First-principles data

r2SCAN run on LaAsP (space group P21/c) finished: field gradient Vzz (La) = -6.85 ×10²¹ V/m², field gradient's asymmetry (La) = 0.97, quadrupole coupling size (La) = 34.1 MHz, highest NQR line (La) = 6.58 MHz, field gradient Vzz (As) = -26.3 ×10²¹ V/m², field gradient's asymmetry (As) = 0.54
r²SCAN+rVV10 shifted to the HSE06 gap run on C18H9F4NO2 (space group P-1) finished: calculated onset above band gap = 0.03 eV, onset of direct absorption at 10 per μm = 3.75 eV, direct absorption at 589 nm = 0.00 per μm, efficiency of an ideal solar cell 0.5 μm thick by direct absorption = 7.6 %